| formula | space group | system | functional | remark | result |
|---|---|---|---|---|---|
| (101) surface of α-cristobalite SiO₂ with a single-silanol density of 4.9 nm⁻² | - | Si atom (in C4H12NO3Si; bonded to H, O and N, and to O of the surface) of the adsorbed product of the step O-SiH2(NHtBu)* + O3 → O-SiH(NHtBu)(OOOH)* (earlier: SiH2(NHtBu)2 binds at O-H and loses NHtBu as tBuNH2), coverage 0.61 per nm² | PBEsol ΔSCF on r2SCAN+rVV10 geometries | its lab check passed, but had no case like this; the product may have lower forms | Si 2p3/2 BE (vs. E_vac of the adsorbate-free surface, one-point calibration to experiment) 107.69 eV; Si 2p3/2 binding energy shift relative to the substrate peak -0.71 eV |
| thermal ALD of Al3Ti on Al-terminated Al3Ti(110) from Ti(N(CH3)2)3Cp, then AlH(CH3)2 | - | doses: 10 Pa for 2 s then 100 Pa for 10 s, with 5 s purges | a mean-field microkinetic model on optB88-vdW//rev-vdW-DF2 (worse than guessing on published processes) | this model missed its lab check; the model has no sink for the precursor's carbon, so any that stays limits growth; the cycles deposit an excess of the co-reactant's metal, with solid C favoured; the co-reactant alone keeps depositing its own metal; not yet steady | net number of Al atoms deposited per unit area per cycle at 400 °C 18000 atoms/nm²; net number of Ti atoms deposited per unit area per cycle at 400 °C 0.00 atoms/nm² |
| methylated silica glass (SiCOH) with three Si atoms per methyl group (simulation cell Si₃₀C₁₀O₅₅H₃₀) | - | reaction Si-O + HBr → Si-Br + H-O of one molecule with one Si-O bond, at one 1.65 Å bond picked for a low transition state, with the attacked Si bonded to 3 O and 1 C, and the leaving O to 2 Si at an angle of 122° to the bond | transition-state theory on r2SCAN+rVV10 | not checked against measurements; the glass is a bond-switching model; rough, as the saddle's unstable mode wasn't resolved; no tunnelling or back reaction | log10 of the pre-exponential factor in s⁻¹ at 900 °C, including the zero-point contribution 11.4 |
| solid La(C12H19N2)3 (C12H19N2 has SMILES CC(C)N=C(C#CC1CC1)[N-]C(C)C) | - | molecular crystal, space group P-1, 2 formula units per primitive cell, hypothetical packing copied from the Ho analogue, an ordered model of a disordered crystal | r2SCAN+rVV10//rev-vdW-DF2 | the same calculation in rev-vdW-DF2 missed its lab check on differences between like compounds | magnitude of the static lattice energy (vibrations neglected) 202.9 kJ mol⁻¹; ΔH_subl at 298 K (est., static energy less 2RT) 197.9 kJ mol⁻¹ |
| product complex of the gas-phase abstraction Ru(EtCp)2 + F → Ru(cyclo[C(CHCH3)CHCHCHCH])(EtCp) + HF | - | doublet | PW6B95-D3(BJ)//ωB97X-D3(BJ) | not checked against measurements | enthalpy change from the free reactants at 298 K -220.3 kJ mol⁻¹ |
| aqueous cleavage of the Si-O bond of Si(OH)3-OC(O)CH3 (a cluster model of deposited SiO2) by water (helped by H3PO4) | - | 3 further explicit waters, etchant at 1 mol/L, associative path | LC-ωPBE-D3(BJ)/SMD//B3LYP-D4 | this method missed its lab check | reactant-complex free energy at 25 °C, referenced to the free reactants 10.5 kJ mol⁻¹; G_rel of the 1st intermediate (adduct, T = 25 °C, referenced to separated reactants) 40.4 kJ mol⁻¹; free energy of intermediate 2 (an adduct) with respect to the isolated reactants at 25 °C 33.1 kJ mol⁻¹; ΔG‡ for Si-O bond cleavage via TS3 measured from the separated reactants at 25 °C 47.6 kJ mol⁻¹; ΔG(separated reactants → product complex) at 25 °C -6.5 kJ mol⁻¹ |
| amorphous Ga-Zn oxide (Ga:Zn = 1:1) | - | O atom (bonded to 2 Ga and 1 Zn at 1.81 to 1.95 Å) (the higher in coupling of 2 such), defect-free, quenched sample 7 | HSE06 on r2SCAN geometries | such values missed their lab check; a learned potential made the glass | NQCC C_Q for ¹⁷O 5.44 MHz |
| Ni₃Al | Pm-3m, no. 221 | L12 structure, in tension along [100], other stresses relaxed | DFT-PBEsol | this method missed its lab check; in PBEsol an instability sets in before the peak | ideal tensile strength (first maximum of the true stress) 39.7 GPa; ideal strength to Young's modulus ratio 0.274 |
| alpha-Al2O3 | R-3c | N on O's site next to interstitial Cu, charge +2, spin 1, about C1 symmetry, nucleus: O with 1 Cu at 1.93 Å and 4 Al at 1.93 to 2.09 Å, 1.93 Å from the atom with the most spin, mean of 2 alike | r2SCAN on HSE06 geometries | the sign means little, as η is near 1 | ¹⁷O quadrupole coupling constant -2.99 MHz |
| amorphous indium-gallium oxide (3:1 In:Ga) | - | In atom (bonded to 5 O; 3.76 Å from the defect) at interstitial H (charge -1; as H on metal; nearest metals In at 1.7 Å, In at 2.0 Å, In at 3.0 Å, In at 3.3 Å and In at 3.4 Å) | LAK on r2SCAN geometries | such values missed their lab check, which had only other elements; a learned potential made the glass; usually not the lowest form at this charge | ¹¹⁵In C_Q 201 MHz |
| interstitial O near the interface of Al2O3 on Ge(001) | - | 0.5 Å into the Ge from interface 2, the lower (001) face of Ge against Al2O3, bonded to 3 Ge at charge 0, bonded to 1 Al + 2 Ge at charge -2 | hybrid DFT (HSE06) | one site in one model; the defect moves or rebonds away from this site; its depth differs with its charge | total spin magnetisation in charge state -2 0.00 Bohr magnetons; nearest-neighbor distance of the O atom, to Ge, charge state -2 1.772 Å; IAO charge of the O atom, charge state -2 -0.79 e |
| hexagonal La2O3 | P-3m1 | Y on La's site next to a vacancy of O, charge -1, spin 1/2, on the O site with 6 La at a mean 2.73 Å, about C1 symmetry, nucleus: La with 7 O at 2.37 to 2.91 Å, 3.73 Å from the atom with the most spin | hybrid DFT (HSE06) | this charge is never the stable one; the defect's images may have set the spin's place; the isotropic part lacks core polarization | A_iso(¹³⁹La) -7.68 MHz; ¹³⁹La dipolar hyperfine term A_dip (A∥ = A_iso + 2A_dip) 4.02 MHz |
| O vacancy near the amorphous ZrO₂/amorphous SiO₂ interface | - | 3.0 Å into the amorphous ZrO2 from interface 2, at a site bonded to 4 Zr | DFT (r2SCAN) | one site in one model; a lower structure may be missing; the same calculation in HSE06 missed its lab check | U_eff (q = +1) -0.70 eV |
| reaction AlH3(N(CH3)3)* → AlH3* + N(CH3)3* on Al/Sc-terminated Al3Sc(111) precovered with 5.2 I per nm² | - | 1.16 nm² cell | harmonic transition-state theory on rev-vdW-DF2 | this method missed its lab check on clean surfaces' barriers; the layer rearranges into a higher form than its reference, and a lower one may exist; no saddle was found on the path; may be too fast, as any rise to the separated fragments isn't counted | log10 of the forward rate constant in s⁻¹ at 200 °C 2.2; log10 of the forward rate constant in s⁻¹ at 300 °C 4.4; log10 of the forward rate constant in s⁻¹ at 400 °C 6.0 |
| Sb2Te3 | - | recoiling Te atom, tetradymite structure, bonded to 3 Sb, 140-atom cell at 0 K, at r2SCAN+rVV10's lattice, kicked about 3° off the line of one of its bonds, away from that neighbour, 86° from pointing at a bonded neighbour, 122° from the c axis, on a line that passes 1.2 Å from the Te atom 3.7 Å ahead | r2SCAN molecular dynamics | not checked against measurements; from the kinematics of one head-on collision with a free atom | lowest H ion impact energy that can deliver the threshold recoil for any residual damage 366 eV; lowest He ion impact energy that can deliver the threshold recoil for any residual damage 96.6 eV; lowest B ion impact energy that can deliver the threshold recoil for any residual damage 39.6 eV; lowest F ion impact energy that can deliver the threshold recoil for any residual damage 25.3 eV; lowest Ar ion impact energy that can deliver the threshold recoil for any residual damage 15.7 eV; lowest As ion impact energy that can deliver the threshold recoil for any residual damage 12.2 eV |
| (111)-oriented silicon with its outermost atoms capped 1:1 by OH | - | surface Si atom (bonded to 3 Si, and to C of the adsorbate; 1.6 Å below the adsorbate-free surface's top heavy atom) beside reacted InMe3 (split into C2H7InO (with OH from the slab, with no bond to the surface) and CH3 (on Si)), coverage 0.87 per nm² | r2SCAN ΔSCF on r2SCAN+rVV10 geometries | its lab check passed, but had no case like this; an idealized termination; other products may be lower | Si 2p3/2 BE (vs. E_vac of the adsorbate-free surface, one-point calibration to experiment) 103.79 eV; Si 2p3/2 binding energy shift relative to the substrate peak 0.18 eV; initial-state component of the Si 2p3/2 binding energy shift with respect to the substrate line -0.07 eV; final-state (screening) contribution to the Si 2p3/2 binding energy shift from the substrate line 0.25 eV |
| HfZrO4 | P-1 | Be on Hf's site, an ordered alloy | r2SCAN with HSE06 band edges + a polaron self-interaction correction | the host's gap may be too narrow; the carriers probably lie mostly on the host's atoms | (−2/−1) thermodynamic transition level above the valence band edge 1.21 eV; (−2/−1) thermodynamic transition level below the conduction band edge 4.17 eV |
| ferroelectric o-phase (Pca21) ZrO₂ (111) layer between two grounded Ru (0001) contacts | - | 6 cation planes thick, hcp Ru strained to fit the film, abrupt single-domain model, polarization counted from cubic fluorite, with 1/2 F added for each outermost cation at its top interface, polarized toward the top interface | r2SCAN+rVV10 | not checked against measurements; the film became distorted at an interface; includes any change in the interface's reconstruction | energy change from the stoichiometric interface (relative to F2 at 0 K, uncorrected) -3.91 eV per F added |
| interstitial O near the interface of SiO2 on the polar faces of 4H-SiC | - | 5.0 Å into the amorphous SiO2 from interface 2, the C face, (000-1), of 4H-SiC against SiO2, bonded to 2 Si at charge 0, bonded to 2 Si at charge -2 | TASK | one site in one model; shallow levels aren't counted; includes a wider rearrangement of the stack; the defect moves or rebonds away from this site; its depth differs with its charge | equilibrium defect charge at EF − EV = 0, referenced to the 4H-SiC valence band 0.00 e; stable charge state for EF at the 4H-SiC conduction band minimum -2 e |
| gas-phase dissociative ionization e⁻ + GaMe2(SiCl3) → GaMe(SiCl3)⁺ + CH3 + 2 e⁻ | - | - | CCSD(T)//ωB97X-D3(BJ) | not checked against measurements | 0 K thermochemical threshold energy 9.67 eV |
| rhombohedral LaAlO₃ | R-3c, no. 167 | Co(Al) defect, net spin 1 μB at charge +1 and 0 μB at charge 0 | DD-r2SCAN | a lower electronic state was found; such values missed their lab check | vertical emission energy for radiative electron capture at charge state +1 4.11 eV; vertical optical ionization energy, electron to the conduction band, initial charge state 0 5.76 eV; vertical optical emission energy, defect to valence band, charge 0 before capture 0.49 eV; vertical hole photoionization energy of the defect in charge state +1 2.13 eV |
| orthorhombic Hf0.5Zr0.5O2 between TiN(111) electrodes | - | N atom (bonded to 2 Ti at 2.10 to 2.16 Å and 3 Zr at 2.16 to 2.26 Å; 2.4 Å from the defect's centre; 1.3 Å outside the electrode's outer plane that the polarization points towards) at a Ti vacancy (in the electrode's outer plane that the polarization points towards) in a stack | r2SCAN ΔSCF | atoms' shifts narrowly missed their lab check; one small model of the interface; atoms move off their sites; the stack's own moments are left out | N 1s BE (vs. EF, calibrated to one measured line) 396.96 eV; N 1s XPS chemical shift from the mean line of the electrode interior in the defect-free stack -0.11 eV |
| the reaction Ni(CO)4* → Ni(CO)3* + CO* on Al/Ni-terminated NiAl(110) precovered with 22.4 Ni per nm² | - | 0.94 nm² cell | RPBE//rev-vdW-DF2 | the clean surface was searched harder than the layer; the clean surface's value is doubtful | change in transition-state energy from the clean surface, with both energies relative to the gas -0.41 eV |
| surface reaction between adsorbed Co(acac)3 and O yielding Co(acac)2* and CH₃C(O)₂CHC(CH₃)O* at Co(0001) | - | acac: acetylacetonate | rev-vdW-DF2 | this method puts whole depositions too far uphill | energy of reaction with all species adsorbed separately 0.31 eV |